We ran r2SCAN on a neutral Zn vacancy in NiZn2Al6 (space group P31m) (27-atom cell, from the pure elements) and found that its defect formation energy is 1.10 eV.
When a neutral V-on-Ti antisite in Ti2VC (space group P63/mmc) (32-atom cell, from the pure elements) is calculated with OFR2 (remark: doubtful: it includes the strain energy of another functional's geometry), the defect formation energy is 0.07 eV.